Calculated properties

| formula | symmetry | theory | shear modulus [GPa] | Young's modulus [GPa] |
|---|---|---|---|---|
| Hf2Sb | No. 139 | PBEsol | 31 | 86 |
| Mn7As8 | No. 225 | r2SCAN | 34 | 87 |
| Zr3Ge2O10 | I41/a | r2SCAN | 83 | 220 |
| BiSnTe3 | No. 160 | r2SCAN+rVV10 | 10 | 27 |
| LuTa3Re3Os | R-3m | r2SCAN | 127 | 327 |
| Na2Ca6Mn8Si15H3O42(BO3) | P1 | r2SCAN+U | 49 | 125 |
| Zn3Ga6AlGe3N13 | No. 173 | r2SCAN | 107 | 270 |
| B2 LaCd | - | r2SCAN | 18 | 49 |